{"formula": "TiLi2Se3", "sg": "C2/m, no. 12", "xc": "r²SCAN", "me* [m₀]": 1.40}
{"formula": "Pd3ZrHf", "sg": "C2/m, no. 12", "xc": "r²SCAN", "absolute value of the nuclear quadrupole coupling constant of zirconium [MHz]": 17.3, "highest nuclear quadrupole resonance frequency of zirconium [MHz]": 5.03}
{"formula": "CoMn3Ti4", "sg": "P4/mmm, no. 123", "xc": "r²SCAN", "worst-axis ρ0λ [×10⁻¹⁶ Ω m²]": 28.6, "spin polarisation of the current [%]": -34}
{"formula": "CaV2O6", "sg": "C2/m", "xc": "r²SCAN", "mean Bader effective charge QB of Ca [e]": 1.66, "mean Bader effective charge QB of V [e]": 2.33, "mean Bader effective charge QB of O [e]": -1.05}